First-principles data

At the DFT-PBEsol level, neutral H at an interstitial site in double perovskite UMgBa₂O₆ (40-atom cell, chemical potentials of the pure elements) shows a defect formation enthalpy ΔH_f of 0.5 eV.

According to DFT-PBEsol, a neutral Zr-on-Mg antisite (site 1 of 3) in Mg3ZrIr4 (P4/mmm) (32-atom cell, from the pure elements) has a defect formation enthalpy ΔH_f of -1.9 eV.

At the PET-OMat-S (machine-learned potential) level, a neutral Al-on-U antisite in UAu2Al2 (Cmme) (30-atom cell, from the pure elements) (remark: not the ground state; doubtful) shows a defect formation enthalpy ΔH_f of 1.2 eV.

At the OFR2 level, neutral interstitial Al in Al₃Ni₂IrY₃ (P31m, No. 157) (27-atom cell, chemical potentials of the pure elements) (remark: doubtful: it includes the strain energy of another functional's geometry) shows a defect formation enthalpy ΔH_f of 0.7 eV.

At the r²SCAN+D3(BJ)-ATM level, a neutral Ga antisite on the Al site (site 5 of 5) in Al₅GaP₂As₄ (P3m1, No. 156) (48-atom cell, chemical potentials of the pure elements) shows a defect formation enthalpy ΔH_f of 0.4 eV.

At the PET-OMat-S (machine-learned potential) level, a neutral vacant Sr site in Zn₉CaSr₂ (C2/m, No. 12) (36-atom cell, chemical potentials of the pure elements) shows a defect formation enthalpy ΔH_f of 0.9 eV.

At the vdW-DF2 level, a neutral Ag vacancy in La2NiAg (P21/m) (32-atom cell, from the pure elements) (remark: doubtful: it includes the strain energy of another functional's geometry) shows a defect formation enthalpy ΔH_f of 0.8 eV.

At the MACE-MPA-0 (machine-learned potential) level, a neutral vacant C site (next to 3 Mo and 3 W) in MoW₃C₄ (P-6m2, No. 187) (32-atom cell, chemical potentials of the pure elements) shows a defect formation enthalpy ΔH_f of 1.5 eV.

According to r²SCAN+rVV10, a neutral vacant Sc site (site 3 of 3) in Sc₂GeO₅ (C2/c, No. 15) (48-atom cell, chemical potentials of the pure elements) has a defect formation enthalpy ΔH_f of 15.8 eV.

According to DFT-PBEsol, a neutral vacant Na site (site 2 of 2) in AgNa₄I₅ (R-3m, No. 166) (30-atom cell, chemical potentials of the pure elements) has a defect formation enthalpy ΔH_f of 3.1 eV.

According to r²SCAN+D4, a neutral P antisite on the As site (site 1 of 5) in Ga₆InP₂As₅ (Imm2, No. 44) (28-atom cell, chemical potentials of the pure elements) has a defect formation enthalpy ΔH_f of -0.1 eV.

According to MACE-MPA-0 (machine-learned potential), a neutral vacant O site (next to 1 P) in stillwellite-type SrBPO₅ (24-atom cell, chemical potentials of the pure elements) has a defect formation enthalpy ΔH_f of 4.5 eV.

At the DFT-r2SCAN level, a neutral vacant P site (site 1 of 4) in Al₅Ga₃N₄P₄ (Pm, No. 6) (32-atom cell, chemical potentials of the pure elements) shows a defect formation enthalpy ΔH_f of 3.0 eV.

According to r²SCAN+D3(BJ), neutral interstitial Te in SnK₂TeO₆ (R3, No. 146) (30-atom cell, chemical potentials of the pure elements) has a defect formation enthalpy ΔH_f of 4.2 eV.

According to DFT-HSE06, a neutral Au antisite on the Al site in Al₃AuPt₂Zr₃ (P31m, No. 157) (54-atom cell, chemical potentials of the pure elements) (remark: doubtful: it includes the strain energy of another functional's geometry) has a defect formation enthalpy ΔH_f of 0.7 eV.

At the DFT-PBEsol level, a neutral vacant C site in Ti₂CGe MAX phase (P6₃/mmc, No. 194) (32-atom cell, chemical potentials of the pure elements) (remark: doubtful) shows a defect formation enthalpy ΔH_f of 3.0 eV.

At the DFT-PBEsol level, neutral interstitial Pt in PdPt₇Ge₂Si₆ (Pm, No. 6) (32-atom cell, chemical potentials of the pure elements) shows a defect formation enthalpy ΔH_f of 1.4 eV.

At the DFT-PBEsol level, a neutral Ge-on-Si antisite (3-fold site) in Si6C5Ge (C222) (72-atom cell, from the pure elements) (remark: doubtful: the cell isn't fully relaxed) shows a defect formation enthalpy ΔH_f of 0.9 eV.

According to DFT-r2SCAN, a neutral vacant Pd site (site 3 of 3) in Pd₄La₂GeAs₃ (P-4m2, No. 115) (30-atom cell, chemical potentials of the pure elements) has a defect formation enthalpy ΔH_f of 1.5 eV.

According to r²SCAN+rVV10, a neutral Te antisite on the Se site (site 1 of 4) in Mn₃Se₄Te₂ (P3m1, No. 156) (36-atom cell, chemical potentials of the pure elements) (remark: doubtful: it includes the strain energy of another functional's geometry) has a defect formation enthalpy ΔH_f of 0.4 eV.

At the DFT (LDA) level, a neutral Co antisite on the Sn site in SnCoFe₂N (P4/mmm, No. 123) (30-atom cell, chemical potentials of the pure elements) (remark: doubtful: it includes the strain energy of another functional's geometry) shows a defect formation enthalpy ΔH_f of 0.4 eV.

At the DFT-HSE06 level, a neutral vacant N site (next to 5 Sc and 1 Y) in InSc₆YN₈ (C2/m, No. 12) (32-atom cell, chemical potentials of the pure elements) (remark: doubtful: it includes the strain energy of another functional's geometry) shows a defect formation enthalpy ΔH_f of 3.9 eV.

According to PET-MAD-S 1.6 (machine-learned potential), a neutral vacant Rh site (site 1 of 4) in CuRh₉Ti₂ (P4/mmm, No. 123) (48-atom cell, chemical potentials of the pure elements) has a defect formation enthalpy ΔH_f of 1.8 eV.

According to DFT-r2SCAN, a neutral Mg antisite on the Ga site in Ga₄ZnMg₃ (P-1, No. 2) (32-atom cell, chemical potentials of the pure elements) has a defect formation enthalpy ΔH_f of 0.1 eV.

At the DFT (LDA) level, a neutral Rh vacancy in CaRh3O4 (Pm-3n) (32-atom cell, from the pure elements) (remark: doubtful: it includes the strain energy of another functional's geometry) shows a defect formation enthalpy ΔH_f of 1.5 eV.

According to DFT-r2SCAN, a neutral Zn-on-Bi antisite in La2CoZnBi (P4/mmm) (30-atom cell, from the pure elements) has a defect formation enthalpy ΔH_f of 2.3 eV.

According to DFT (LDA), a neutral vacant Nb site in Nb₂PdS₆ (C2/m, No. 12) (27-atom cell, chemical potentials of the pure elements) (remark: doubtful: it includes the strain energy of another functional's geometry) has a defect formation enthalpy ΔH_f of 6.4 eV.

According to optB86b-vdW, neutral Li at an interstitial site in Al₃InAs₄ (I2₁2₁2₁, No. 24) (32-atom cell, chemical potentials of the pure elements) (remark: doubtful: it includes the strain energy of another functional's geometry) has a defect formation enthalpy ΔH_f of 0.3 eV.

At the DFT-HSE06 level, a neutral Mg antisite on the Cd site (site 1 of 2) in CdMgS₂ (P3m1, No. 156) (32-atom cell, chemical potentials of the pure elements) shows a defect formation enthalpy ΔH_f of -1.6 eV.

According to DFT-r2SCAN, a neutral Mg antisite on the Al site in AlTaMg₂B₈ (P6/mmm, No. 191) (48-atom cell, chemical potentials of the pure elements) has a defect formation enthalpy ΔH_f of -0.1 eV.

According to PET-OMat-S (machine-learned potential), a neutral Hf interstitial in Hf6N5 (C2/m) (33-atom cell, N-rich) has a defect formation enthalpy ΔH_f of 13.8 eV.

According to SCAN, a neutral Pb vacancy (site 1 of 4) in Pb4Sn3S6Se (Cm) (42-atom cell, from the pure elements) (remark: doubtful: it includes the strain energy of another functional's geometry) has a defect formation enthalpy ΔH_f of 1.3 eV.